DFT (r2SCAN) predicts that Nb8Mo in I4/mmm has a N(E) within ~0.2 eV of EF of 1.238 states/eV per atom, a G_VRH of 22.05 GPa, a Young's modulus (Voigt–Reuss–Hill average) of 63.60 GPa, an elastic stiffness constant C11 of 268.4 GPa, an elastic stiffness constant C12 of 139.4 GPa and an elastic stiffness constant C13 of 142.2 GPa.
hybrid DFT (HSE06) predicts that monoclinic Ag4Zn2SiGeSe4Te4 in C2, No. 5 has a volume of 27.6 Å^3/atom.
r2SCAN+rVV10 predicts that hexagonal boron nitride (under uniaxial strain of -2.4% in the [1-100] direction) has an electron effective mass m* of 0.54 m₀.
PET-OMat-S (machine-learned potential) predicts that rhombohedral Pd3Ni3Ag2AuSn6 in R3, No. 146 has a bulk elastic modulus of 105 GPa.